Calculated properties

Crystal; Space group; Case; Functional; Remark; Highest zone-center phonon frequency [cm-1]
GaIn2AsPSb; Cm, #8; under +1.12% shear between [100] and [010]; SOGGA; without LO-TO splitting; 341
LaHBrI; P63mc; -; r²SCAN+D3(BJ); without LO-TO splitting; 938
ScSbF6; C2/m, #12; constrained to the InSbF6 lattice; r²SCAN; without LO-TO splitting; 577
CaFe2Al3; P4/mmm; +1.12% shear strain between [110] and [001]; GGA-PBEsol; "doubtful: it relaxed to a cell whose proportions differ from the given one's by over 8%; without LO-TO splitting"; 337